First-principles data

Q: What does PBEsol ΔSCF on r2SCAN geometries give for a Hf substitutional on Ga in zinc-blende gallium phosphide (charge +1, atom: P with 3 Ga at 2.39 Å and 1 Hf at 2.49 Å, 2.5 Å from the defect) (remark: such values missed their lab check, which had only other elements; one k-point can split like atoms by about 0.3 eV)?
A: The change in phosphorus 2p binding energy from its perfect-crystal value is 0.13 eV.